Sc2Fe5CoB2 (P4/mbm) by r2SCAN → plasma frequency 3.13 eV, rms Fermi velocity ⟨v_F²⟩^(1/2) 2.40 ×10⁵ m/s, ρλ 15.4 ×10⁻¹⁶ Ω m², lowest Drude plasma frequency 2.85 eV, ħω_p (max) 3.61 eV, ρλ product along the best axis 12.8 ×10⁻¹⁶ Ω m²
MgNi6In5 (Immm) by r2SCAN → plasma frequency 5.94 eV, rms Fermi velocity ⟨v_F²⟩^(1/2) 6.63 ×10⁵ m/s, ρλ 9.54 ×10⁻¹⁶ Ω m², lowest Drude plasma frequency 5.60 eV, ħω_p (max) 6.14 eV, ρλ product along the best axis 8.97 ×10⁻¹⁶ Ω m²
La4Pd12Ag (Im-3m) by r2SCAN → plasma frequency 3.74 eV, rms Fermi velocity ⟨v_F²⟩^(1/2) 7.21 ×10⁵ m/s, ρλ 26.0 ×10⁻¹⁶ Ω m²
Nb2VSi6 (C222) by r2SCAN → plasma frequency 3.16 eV, rms Fermi velocity ⟨v_F²⟩^(1/2) 3.68 ×10⁵ m/s, ρλ 19.9 ×10⁻¹⁶ Ω m², lowest Drude plasma frequency 2.75 eV, ħω_p (max) 3.75 eV, ρλ product along the best axis 19.1 ×10⁻¹⁶ Ω m²
TiNb2Te6 (C2/m) by r2SCAN+rVV10 → plasma frequency 2.49 eV, rms Fermi velocity ⟨v_F²⟩^(1/2) 3.57 ×10⁵ m/s, ρλ 30.8 ×10⁻¹⁶ Ω m², lowest Drude plasma frequency 1.32 eV, ħω_p (max) 2.93 eV, ρλ product along the best axis 22.3 ×10⁻¹⁶ Ω m²
ScZr4Zn (C2/c) by r2SCAN → plasma frequency 2.26 eV, rms Fermi velocity ⟨v_F²⟩^(1/2) 2.02 ×10⁵ m/s, ρλ 20.8 ×10⁻¹⁶ Ω m², lowest Drude plasma frequency 2.12 eV, ħω_p (max) 2.34 eV, ρλ product along the best axis 18.7 ×10⁻¹⁶ Ω m²
Ca2Ag9Sn (R-3m) by r2SCAN → plasma frequency 4.28 eV, rms Fermi velocity ⟨v_F²⟩^(1/2) 6.88 ×10⁵ m/s, ρλ 20.2 ×10⁻¹⁶ Ω m², lowest Drude plasma frequency 4.06 eV, ħω_p (max) 4.70 eV, ρλ product along the best axis 18.4 ×10⁻¹⁶ Ω m²
ScAuZn (P-62m) by r2SCAN → plasma frequency 3.84 eV, rms Fermi velocity ⟨v_F²⟩^(1/2) 3.43 ×10⁵ m/s, ρλ 15.4 ×10⁻¹⁶ Ω m², lowest Drude plasma frequency 2.95 eV, ħω_p (max) 5.17 eV, ρλ product along the best axis 8.27 ×10⁻¹⁶ Ω m²
Y3BiSe (Pnma) by r2SCAN+rVV10 → plasma frequency 1.81 eV, rms Fermi velocity ⟨v_F²⟩^(1/2) 2.66 ×10⁵ m/s, ρλ 42.1 ×10⁻¹⁶ Ω m², lowest Drude plasma frequency 1.10 eV, ħω_p (max) 2.17 eV, ρλ product along the best axis 30.9 ×10⁻¹⁶ Ω m²
La3Sb3N (C2/m) by r2SCAN+rVV10 → plasma frequency 2.14 eV, rms Fermi velocity ⟨v_F²⟩^(1/2) 4.02 ×10⁵ m/s, ρλ 49.6 ×10⁻¹⁶ Ω m², lowest Drude plasma frequency 0.91 eV, ħω_p (max) 3.18 eV, ρλ product along the best axis 25.9 ×10⁻¹⁶ Ω m²
ordered Hf0.5Ti1.5As (I4mm) by r2SCAN → plasma frequency 3.59 eV, rms Fermi velocity ⟨v_F²⟩^(1/2) 4.12 ×10⁵ m/s, ρλ 16.2 ×10⁻¹⁶ Ω m², lowest Drude plasma frequency 2.09 eV, ħω_p (max) 4.15 eV, ρλ product along the best axis 12.4 ×10⁻¹⁶ Ω m²
W2AlB2 (P4/mbm) by r2SCAN → plasma frequency 4.59 eV, rms Fermi velocity ⟨v_F²⟩^(1/2) 4.95 ×10⁵ m/s, ρλ 13.0 ×10⁻¹⁶ Ω m², lowest Drude plasma frequency 3.78 eV, ħω_p (max) 5.89 eV, ρλ product along the best axis 8.38 ×10⁻¹⁶ Ω m²
Ag6ZnGa8 (R-3) by r2SCAN → plasma frequency 5.43 eV, rms Fermi velocity ⟨v_F²⟩^(1/2) 8.37 ×10⁵ m/s, ρλ 14.7 ×10⁻¹⁶ Ω m², lowest Drude plasma frequency 4.48 eV, ħω_p (max) 5.85 eV, ρλ product along the best axis 12.7 ×10⁻¹⁶ Ω m²
Zr2BiTe (P21/c) by r2SCAN+rVV10 → plasma frequency 2.14 eV, rms Fermi velocity ⟨v_F²⟩^(1/2) 2.69 ×10⁵ m/s, ρλ 30.8 ×10⁻¹⁶ Ω m², lowest Drude plasma frequency 1.63 eV, ħω_p (max) 2.64 eV, ρλ product along the best axis 22.0 ×10⁻¹⁶ Ω m²
VPt9Zn2 (P4/mmm) by r2SCAN → plasma frequency 4.02 eV, rms Fermi velocity ⟨v_F²⟩^(1/2) 3.37 ×10⁵ m/s, ρλ 11.1 ×10⁻¹⁶ Ω m², lowest Drude plasma frequency 3.06 eV, ħω_p (max) 4.42 eV, ρλ product along the best axis 9.34 ×10⁻¹⁶ Ω m²
Y2Mg2Ag (I4/mmm) by r2SCAN → plasma frequency 3.87 eV, rms Fermi velocity ⟨v_F²⟩^(1/2) 5.21 ×10⁵ m/s, ρλ 18.0 ×10⁻¹⁶ Ω m², lowest Drude plasma frequency 3.09 eV, ħω_p (max) 4.20 eV, ρλ product along the best axis 15.6 ×10⁻¹⁶ Ω m²
SrAu12Al6 (R-3m) by r2SCAN → plasma frequency 5.11 eV, rms Fermi velocity ⟨v_F²⟩^(1/2) 8.41 ×10⁵ m/s, ρλ 16.7 ×10⁻¹⁶ Ω m², lowest Drude plasma frequency 4.81 eV, ħω_p (max) 5.65 eV, ρλ product along the best axis 14.0 ×10⁻¹⁶ Ω m²
LaPt9In2 (R-3m) by r2SCAN → plasma frequency 2.87 eV, rms Fermi velocity ⟨v_F²⟩^(1/2) 3.47 ×10⁵ m/s, ρλ 22.4 ×10⁻¹⁶ Ω m², lowest Drude plasma frequency 2.49 eV, ħω_p (max) 3.04 eV, ρλ product along the best axis 20.8 ×10⁻¹⁶ Ω m²
La3Pd (Pnma) by r2SCAN → plasma frequency 1.99 eV, rms Fermi velocity ⟨v_F²⟩^(1/2) 2.27 ×10⁵ m/s, ρλ 30.2 ×10⁻¹⁶ Ω m², lowest Drude plasma frequency 1.89 eV, ħω_p (max) 2.07 eV, ρλ product along the best axis 28.5 ×10⁻¹⁶ Ω m²
Fe2Rh (I4/mmm) by r2SCAN → plasma frequency 6.06 eV, rms Fermi velocity ⟨v_F²⟩^(1/2) 5.83 ×10⁵ m/s, ρλ 9.92 ×10⁻¹⁶ Ω m², lowest Drude plasma frequency 6.03 eV, ħω_p (max) 6.14 eV, ρλ product along the best axis 9.39 ×10⁻¹⁶ Ω m²
Mo3CrB4 (Imm2) by r2SCAN → plasma frequency 2.73 eV, rms Fermi velocity ⟨v_F²⟩^(1/2) 2.97 ×10⁵ m/s, ρλ 21.1 ×10⁻¹⁶ Ω m², lowest Drude plasma frequency 2.52 eV, ħω_p (max) 2.90 eV, ρλ product along the best axis 18.9 ×10⁻¹⁶ Ω m²
Tl12PoS5 (C2/m) by r2SCAN+rVV10 → plasma frequency 0.89 eV, rms Fermi velocity ⟨v_F²⟩^(1/2) 4.44 ×10⁵ m/s, ρλ 279 ×10⁻¹⁶ Ω m², lowest Drude plasma frequency 0.79 eV, ħω_p (max) 1.06 eV, ρλ product along the best axis 213 ×10⁻¹⁶ Ω m²
PtInGa (Pnma) by r2SCAN → plasma frequency 7.38 eV, rms Fermi velocity ⟨v_F²⟩^(1/2) 10.5 ×10⁵ m/s, ρλ 9.86 ×10⁻¹⁶ Ω m², lowest Drude plasma frequency 7.20 eV, ħω_p (max) 7.59 eV, ρλ product along the best axis 9.46 ×10⁻¹⁶ Ω m²
HfTi2AuN (P4/mmm) by r2SCAN → plasma frequency 2.89 eV, rms Fermi velocity ⟨v_F²⟩^(1/2) 3.35 ×10⁵ m/s, ρλ 22.2 ×10⁻¹⁶ Ω m², lowest Drude plasma frequency 2.28 eV, ħω_p (max) 3.15 eV, ρλ product along the best axis 18.6 ×10⁻¹⁶ Ω m²
ScPd2InGa2 (P-3m1) by r2SCAN → plasma frequency 5.66 eV, rms Fermi velocity ⟨v_F²⟩^(1/2) 6.73 ×10⁵ m/s, ρλ 10.9 ×10⁻¹⁶ Ω m², lowest Drude plasma frequency 5.64 eV, ħω_p (max) 5.70 eV, ρλ product along the best axis 10.8 ×10⁻¹⁶ Ω m²
LuFe4Al8 (I4/mmm) by r2SCAN → plasma frequency 3.99 eV, rms Fermi velocity ⟨v_F²⟩^(1/2) 4.44 ×10⁵ m/s, ρλ 15.4 ×10⁻¹⁶ Ω m², lowest Drude plasma frequency 3.02 eV, ħω_p (max) 4.40 eV, ρλ product along the best axis 12.7 ×10⁻¹⁶ Ω m²
Mo3AlB4 (Pmmm) by r2SCAN → plasma frequency 4.44 eV, rms Fermi velocity ⟨v_F²⟩^(1/2) 4.87 ×10⁵ m/s, ρλ 13.1 ×10⁻¹⁶ Ω m², lowest Drude plasma frequency 2.70 eV, ħω_p (max) 5.50 eV, ρλ product along the best axis 9.08 ×10⁻¹⁶ Ω m²
V2InC (R-3m) by r2SCAN → plasma frequency 3.05 eV, rms Fermi velocity ⟨v_F²⟩^(1/2) 2.93 ×10⁵ m/s, ρλ 16.7 ×10⁻¹⁶ Ω m², lowest Drude plasma frequency 2.94 eV, ħω_p (max) 3.10 eV, ρλ product along the best axis 16.3 ×10⁻¹⁶ Ω m²
Y5Sn3C (P63/mcm) by r2SCAN → plasma frequency 1.96 eV, rms Fermi velocity ⟨v_F²⟩^(1/2) 2.36 ×10⁵ m/s, ρλ 33.5 ×10⁻¹⁶ Ω m², lowest Drude plasma frequency 1.19 eV, ħω_p (max) 2.95 eV, ρλ product along the best axis 16.1 ×10⁻¹⁶ Ω m²
Y2NiZnC (P4/mmm) by r2SCAN → plasma frequency 3.99 eV, rms Fermi velocity ⟨v_F²⟩^(1/2) 3.92 ×10⁵ m/s, ρλ 12.9 ×10⁻¹⁶ Ω m², lowest Drude plasma frequency 3.79 eV, ħω_p (max) 4.36 eV, ρλ product along the best axis 10.4 ×10⁻¹⁶ Ω m²
Ti3Ni2In3 (P-62m) by r2SCAN → plasma frequency 3.01 eV, rms Fermi velocity ⟨v_F²⟩^(1/2) 2.95 ×10⁵ m/s, ρλ 18.0 ×10⁻¹⁶ Ω m², lowest Drude plasma frequency 1.95 eV, ħω_p (max) 4.44 eV, ρλ product along the best axis 9.01 ×10⁻¹⁶ Ω m²
NbCo2Cu (P4/mmm) by r2SCAN → plasma frequency 1.75 eV, rms Fermi velocity ⟨v_F²⟩^(1/2) 3.28 ×10⁵ m/s, ρλ 58.2 ×10⁻¹⁶ Ω m², lowest Drude plasma frequency 1.61 eV, ħω_p (max) 1.99 eV, ρλ product along the best axis 48.0 ×10⁻¹⁶ Ω m²